Sr2CuGe (P21/m) by r2SCAN → elastic constant (C44) 21.1 GPa, elastic constant (C55) 18.0 GPa, elastic constant (C66) 20.5 GPa, elastic constant (C15) 11.2 GPa, elastic constant (C25) -1.4 GPa, elastic constant (C35) -0.4 GPa
Ca2ZrTaN4 (calcium zirconium tantalum nitride) (P2/m, #10) by r2SCAN → elastic constant (C44) 137 GPa, elastic constant (C55) 133 GPa, elastic constant (C66) 159 GPa, elastic constant (C15) -10.3 GPa, elastic constant (C25) 12.7 GPa, elastic constant (C35) -1.5 GPa
Sr4RhPt (C2/c) by r2SCAN → elastic constant (C46) 2.9 GPa
intermetallic YMg5Rh2 (Immm, #71) by r2SCAN → elastic constant (C44) 9.7 GPa, elastic constant (C55) 37.8 GPa, elastic constant (C66) 45.4 GPa